Simulation summary

At the LDA level, AlAs4Ga3 (Amm2, No. 38) (under an applied pressure of 8 GPa) shows an electron band mass of 0.24 m0.

According to PBEsol+D3(BJ), tetragonal potassium hexafluoroantimonate (P42/mcm, No. 132) (under an applied pressure of 10 GPa) has an electron band mass of 0.85 m0.

At the r²SCAN level, Ca4OPSb (Cmcm, No. 63) (Amm2 ordering, 78% unlike pairs) shows an electron band mass of 0.28 m0.

At the GLLB-SC level, MgAgAs-type GePtTi ((001) biaxial strain, ε_∥ = +1.6%, ε_⊥ = 0) (remark: doubtful) shows an electron band mass of 0.61 m0.